DFT results

## monoclinic (NH4)3Ga2(PO4)3 in C2/c, no. 15, (110) slab, terminated by HO over HO and N2H2P, from the bulk band edges
HSE results
E_vac − E_VBM: 7.54 eV

## filled skutterudite PrRu4Sb12, (211) slab, terminated by Sb over PrRu (out of PrRu2) and Sb
r²SCAN results
workfunction: 4.30 eV